Computed values

- amorphous SiO$_{2}$ bearing F, in a rearranged configuration, one impact of a neutral 25 eV Kr atom, normal incidence, impact line 0.56 Å from a F atom 1.4 Å below the top and 0.92 Å from a Si atom 2.3 Å below the top, slab at 0 K, at peak force on the projectile: PBEsol on r²SCAN geometries (remark: not checked against measurements; one trajectory, not a mean; a learned potential made the glass) potential energy relative to the slab at rest and the projectile at infinity 5.41 eV